a vacuum-separated Hf0.5Zr0.5O2 (100) slab containing 6 cation planes and constructed from the non-centrosymmetric orthorhombic structure (space group Pca2_1) (polar axis c, Hf and Zr in alternate planes, 1×2 cell, bare, doped with 2 Sm for Hf and 1 O vacancy per 51 Å² cell, dopants in the second cation layer at the face with the lower vacuum level before doping) was studied in PBEsol on r2SCAN+rVV10 geometries (remark: not checked against measurements), where its Sm substitution energy, bixbyite-structure Sm2O3 consumed and monoclinic HfO2 produced equals 0.525 eV per Sm and its change in the vacuum-level step ΔE_vac due to doping (high-E_vac minus low-E_vac surface, labeled before doping) equals 0.49 eV. a vacuum-separated ZrO2 (100) slab containing 6 cation planes and constructed from the non-centrosymmetric orthorhombic structure (space group Pca2_1) (polar axis c, 1×2 cell, bare, doped with 2 Sm for Zr and 1 O vacancy per 51 Å² cell, dopants in the second cation layer) was studied in one-shot HSE06 on r2SCAN+rVV10 orbitals and geometries (remark: not checked against measurements), where its Sm substitution energy, bixbyite-structure Sm2O3 consumed and monoclinic ZrO2 produced equals 0.573 eV per Sm.